First-principles data

compound & space group & case & theory & remark & result & observed \\
\hline
LaYV2O8 & I-4m2 & (100) surface, 3.6 Å film & DFT (PBEsol) & - & avg. NN distance rNN 1.808 Å; height difference between the highest and lowest nuclei in the film 2.535 Å; smallest interatomic separation 1.681 Å & - \\
trigonal titanium disulphide & No. 164 & ultrathin sheet, 1 layer & DFT (LDA) & - & energy of cleavage 0.40 J/m² & - \\
rhombohedral CoPtOSe(11-20) & No. 160 & 4.7 Å film & DFT (PBE) & - & avg. NN distance rNN 2.020 Å; height difference between the highest and lowest nuclei in the film 3.697 Å; smallest interatomic separation 1.860 Å & - \\
rhombohedral indium(II) selenide & No. 160 & ultrathin sheet, 3 layers & PET-OMat-S+D3(BJ) (machine-learned potential) & - & energy of cleavage 0.34 J/m² & - \\
rhombohedral ZrTiCN & No. 160 & boron incorporated on the carbon sublattice (B_C) (next to 3 Ti and 3 Zr), 1 in 8 & PET-OMat-S (machine-learned potential) & - & energy of substitution 0.97 eV & - \\
rhombohedral CdSiSeTe₂ & No. 160 & - & optB88-vdW & - & density of electronic states g(E) within roughly 0.2 eV on either side of the Fermi level 0.446 states/eV per atom & - \\
anatase-type zirconium(IV) oxide(110) & No. 141 & 5.7 Å film & DFT (LDA) & - & electron affinity (EA) 3.12 eV & ZrO2 (phase not stated): electron affinity = 2.4 eV \\
InGaS2 & - & sheet & DFT (r2SCAN) & - & cell length a 3.730 Å; thickness between the outermost atoms 4.891 Å & - \\
tetragonal Cu₂TiHfGe₂ & No. 107 & - & DFT (PBE) & - & density of electronic states g(E) within roughly 0.2 eV on either side of the Fermi level 0.327 states/eV per atom & - \\
monoclinic Tl₃AsSe₂S & No. 8 & - & DFT (PBEsol) & - & ρ 7.752 g cm⁻³; avg. NN distance rNN 2.649 Å; cell length a 7.242 Å; b-axis lattice constant 9.602 Å; unit-cell parameter c 6.077 Å; lattice parameter β (conventional cell) 117.1 degrees & - \\
monoclinic ordered HfSe₁.₅Te₀.₅ & No. 11 & neutral vacant hafnium site (Va_Hf) (next to 6 Se), 24-atom cell, from the pure elements & r2SCAN+rVV10 & doubtful: it includes the strain energy of another functional's geometry & defect formation energy 6.78 eV & - \\
orthorhombic ordered Hf₀.₅Ti₀.₅Si₂(010) & No. 38 & 3.6 Å film & DFT (r2SCAN) & doubtful: it includes the strain energy of another functional's geometry & surface energy 2.09 J/m² & - \\
monoclinic BiSb₃Se₆ & No. 8 & - & MACE-MPA-0+D3(BJ) (machine-learned potential) & - & volume 26.7 Å³ per atom & - \\
alpha-disodium disulfide(10-10) & - & 17.5 Å film & PET-OMAD-S (machine-learned potential) & - & surface energy 0.47 J/m² & - \\
MgZnF4 & Cmmm & neutral F vacancy (next to 1 Mg and 2 Zn), under -2% of biaxial strain in the (001) plane ({001} on the underlying tetragonal axes), 24-atom cell, from the pure elements & PBE+D3 & doubtful: a missing or small moment may come from starting with too little spin, or none & defect formation energy 6.15 eV & - \\
hexagonal AlGaInAs₃ & No. 186 & - & DFT (r2SCAN) & - & volume 24.6 Å³ per atom & - \\
trigonal Al₃P₂As(11-20) & No. 156 & 5.9 Å film & PBE+D3 & doubtful: it includes the strain energy of another functional's geometry & surface energy 1.10 J/m² & - \\
monoclinic PdIr₄ & No. 12 & - & PET-OMat-S (machine-learned potential) & without LO-TO splitting & highest optical phonon frequency at Γ 200 cm^-1 & - \\
Ca2In & Pnma & (010) surface, 10.6 Å film & WC & - & vacuum work function 2.20 eV & - \\
MoTe2 & - & sheet & DFT (LDA) & - & electron affinity (EA) 4.07 eV & - \\
trigonal TiSiCSn & No. 156 & - & revPBE & - & magnetization M 0.33 Bohr magnetons per atom & - \\
rhombohedral Bi₂SnZn & No. 160 & neutral tin-on-bismuth antisite (Sn_Bi) (next to 1 Sn and 3 Zn), 28-atom cell & DFT (PBE) & - & mean outward relaxation of the nearest neighbours around the defect -0.083 Å; maximum host-atom displacement 0.085 Å & - \\
monoclinic InSc₅N₆(100) & No. 12 & 4.8 Å film & DFT (PBE) & - & vacuum work function 3.48 eV & - \\
monoclinic CdZnPb₁₀Te₁₂ & No. 12 & - & rSCAN & doubtful: it includes the strain energy of another functional's geometry & ΔHf -0.44 eV/atom & - \\